Computed values

Calculations on a surface Ru atom (bonded to H and 9 Ru, and to 2 C of the adsorbate; 0.1 Å above the adsorbate-free surface's top heavy atom) beside intact adsorbed 3-hexyne on bare (0001)-oriented ruthenium surface (at a coverage of 0.99/nm²) with PBEsol ΔSCF on r2SCAN+rVV10 geometries (remark: its lab check passed, but had no case like this) yield a Ru 3d5/2 core-level binding energy relative to E$_F$ (calibrated against one experimental peak) of 279.84 eV and a ΔBE(Ru 3d5/2) vs. the substrate peak of -0.16 eV.